Within r2SCAN, orthorhombic strontium orthosilicate is found to have a bulk modulus of 87 GPa.
Cu$_{4}$HfTe$_{4}$ [I-42m] was studied in r2SCAN+rVV10, where its highest phonon frequency equals 228 cm-1, its highest longitudinal phonon frequency at gamma equals 221 cm-1, its mean phonon frequency equals 124 cm-1, its Debye temperature of the mean phonon frequency equals 238 K, its widest phonon gap equals 13 cm-1 and its zero point energy equals 23.1 meV/atom.